Computed values

Formula; Space group; System; Theory; Density of states within about 0.2 eV of the Fermi level [states/eV per atom]; Spin polarisation near the Fermi level [%]; Largest spin moment on one atom [μB]
(10-10)-oriented MnPdGe surface; P-62m; d_slab = 10.0 Å; LDA; 0.522; -34.34; 3.248